{"compound": "tetragonal GdCu2O4", "space_group": "I41/a, No. 88", "method": "PBEsol+DMFT", "maximum long-time d-shell magnetic moment in the paramagnetic phase [μ_B]": 0.318, "maximum short-time (τ = 0) d-shell moment [μ_B]": 0.863}
{"compound": "hexagonal IrNi5", "space_group": "P-62m, No. 189", "system": "(10-10) face, 7.5 Å thick film", "method": "PBEsol+DMFT", "maximum long-time d-shell magnetic moment in the paramagnetic phase [μ_B]": 0.558, "maximum short-time (τ = 0) d-shell moment [μ_B]": 1.064, "QP mass enhancement": 2.184}
{"compound": "cubic calcium metasilicate perovskite", "space_group": "Pm-3m, No. 221", "system": "Co substituting for Ca, Co doping level: 12.5%", "method": "PBEsol+DMFT", "maximum long-time d-shell magnetic moment in the paramagnetic phase [μ_B]": 2.944, "maximum short-time (τ = 0) d-shell moment [μ_B]": 2.953}
{"compound": "HCrO2", "space_group": "Cc", "system": "neutral O interstitial, 32-atom cell", "method": "PBEsol+DMFT", "maximum long-time d-shell magnetic moment in the paramagnetic phase [μ_B]": 2.944, "maximum short-time (τ = 0) d-shell moment [μ_B]": 3.071}
{"compound": "SrCuMnGe2", "space_group": "I-4m2", "method": "PBEsol+DMFT", "maximum long-time d-shell magnetic moment in the paramagnetic phase [μ_B]": 3.139, "maximum short-time (τ = 0) d-shell moment [μ_B]": 3.367}
{"compound": "orthorhombic YCoAl2", "space_group": "Cmcm, No. 63", "system": "(001) face, 3.5 Å thick film", "method": "PBEsol+DMFT", "maximum long-time d-shell magnetic moment in the paramagnetic phase [μ_B]": 0.175, "maximum short-time (τ = 0) d-shell moment [μ_B]": 1.399, "QP mass enhancement": 1.129}
{"compound": "tetragonal La2RhCo3As4", "space_group": "P-4m2, No. 115", "method": "PBEsol+DMFT", "maximum long-time d-shell magnetic moment in the paramagnetic phase [μ_B]": 0.579, "maximum short-time (τ = 0) d-shell moment [μ_B]": 1.508}
{"compound": "trigonal Fe2Co3Ge", "space_group": "P-3m1, No. 164", "system": "neutral Ge-site vacancy, 36 atoms per supercell", "method": "PBEsol+DMFT", "maximum long-time d-shell magnetic moment in the paramagnetic phase [μ_B]": 2.574, "maximum short-time (τ = 0) d-shell moment [μ_B]": 2.781}
{"compound": "orthorhombic Ta4Pd", "space_group": "Fmmm, No. 69", "system": "(001) face, 11.1 Å thick film", "method": "PBEsol+DMFT", "maximum long-time d-shell magnetic moment in the paramagnetic phase [μ_B]": 0.000, "maximum short-time (τ = 0) d-shell moment [μ_B]": 0.794, "QP mass enhancement": 1.003}
{"compound": "α-sodium dichromate", "system": "S substituting for O (site 1 of 7), 1 in every 28 substituted", "method": "PBEsol+DMFT", "maximum long-time d-shell magnetic moment in the paramagnetic phase [μ_B]": 0.000, "maximum short-time (τ = 0) d-shell moment [μ_B]": 1.722}
{"compound": "rhombohedral CoCuAl3", "space_group": "R3m, No. 160", "method": "PBEsol+DMFT", "maximum long-time d-shell magnetic moment in the paramagnetic phase [μ_B]": 0.417, "maximum short-time (τ = 0) d-shell moment [μ_B]": 1.454, "QP mass enhancement": 1.486}
{"compound": "orthorhombic Co2NiCuAl4", "space_group": "Pmm2, No. 25", "method": "PBEsol+DMFT", "maximum long-time d-shell magnetic moment in the paramagnetic phase [μ_B]": 0.166, "maximum short-time (τ = 0) d-shell moment [μ_B]": 1.327}